formula & space group & functional & remark & E$_{f}$ [eV/atom] \\
\hline
CdLi$_{2}$I$_{4}$ & I$\bar{4}$2m, #121 & PET-OMat-S (machine-learned potential) & - & -1.08 \\
GaCaSi & Imma, #74 & PET-OMAD-S (machine-learned potential) & - & -0.41 \\
SrHg2In2 & I4/mmm & r²SCAN+rVV10 & - & -0.44 \\
AlScCO & R$\bar{3}$m, #166 & MACE-MPA-0 (machine-learned potential) & - & -1.77 \\
GaAl3P3Sb & Cm & DFT-PBEsol & - & -0.35 \\
Zn$_{2}$Au$_{2}$LaMg & P$\bar{3}$m1, #164 & DFT-HSE06 & doubtful: it includes the strain energy of another functional's geometry & -0.58 \\
LiNaSeO$_{4}$ & F$\bar{4}$3m, #216 & WC & - & -1.24 \\
Al$_{3}$Cu$_{3}$Ir$_{2}$NiHf$_{3}$ & Imm2, #44 & DFT-HSE06 & - & -0.67 \\
AgAu$_{2}$Y$_{3}$ & P4/mmm, #123 & DFT-PBEsol & - & -0.70 \\
ZrGeO$_{4}$ & I4$_{1}$/amd, #141 & LAK & doubtful: it includes the strain energy of another functional's geometry & -2.89 \\
WNb$_{2}$TiP$_{4}$ & Pmm2, #25 & DFT-r2SCAN & - & -0.96 \\
VCo & Pm-3m & RPA@PBEsol & doubtful: it includes the strain energy of another functional's geometry & -0.07 \\
K$_{2}$TeO$_{3}$ & Cc, #9 & MACE-MPA-0 (machine-learned potential) & - & -1.64 \\
CuZnV$_{4}$C$_{2}$ & P$\bar{6}$m2, #187 & SOGGA11 & - & -0.44 \\
CuAgF$_{6}$ & P312, #149 & DFT-HSE06 & - & -1.17 \\
Ru$_{3}$Ta$_{5}$ & Cmmm, #65 & WC & doubtful: it includes the strain energy of another functional's geometry & -0.29 \\
Au$_{2}$Cs$_{3}$Br & Immm, #71 & DFT-PBEsol & - & -0.71 \\
MoBa$_{3}$O$_{6}$ & R$\bar{3}$, #148 & r²SCAN+rVV10 & - & -2.80 \\
antiperovskite Mg$_{3}$NBi & - & DFT (LDA) & - & -0.78 \\
Mg$_{3}$Ca & P6$_{3}$/mmc, #194 & DFT-PBEsol & - & -0.06 \\
GaIn$_{3}$SbPAs$_{2}$ & Cm, #8 & PET-MAD-S 1.6 (machine-learned potential) & - & -0.30 \\
PbHfAlNaO$_{6}$ & R3, #146 & r²SCAN+rVV10 & - & -2.55 \\
Ti$_{3}$HfGe$_{2}$ & I4mm, #107 & vdW-DF3-opt2 & - & -0.65 \\
Sc$_{2}$PAs & R$\bar{3}$m, #166 & DFT-HSE06 & doubtful: it includes the strain energy of another functional's geometry & -1.65 \\
ZrMg$_{2}$S$_{3}$O & Cm, #8 & DFT (LDA) & - & -1.82 \\
Al$_{3}$MgSr & I$\bar{4}$m2, #119 & BEEF-vdW & - & -0.19 \\
LuLaO$_{3}$ & P6$_{3}$/mmc, #194 & SevenNet-0+D3(BJ) (machine-learned potential) & - & -3.66 \\
Ti2PdAl3 & R-3m & DFT-PBEsol & - & -0.55 \\
RhInNa$_{2}$Cl$_{6}$ & R3, #146 & DFT-r2SCAN & - & -1.39 \\
Ti6InBi & P-6m2 & DFT (LDA) & - & -0.20 \\
SnBi$_{2}$ZnO$_{6}$ & R3, #146 & DFT-r2SCAN & - & -1.49 \\
SnMn$_{2}$CdO$_{6}$ & R3, #146 & DFT-HSE06 & - & -1.61 \\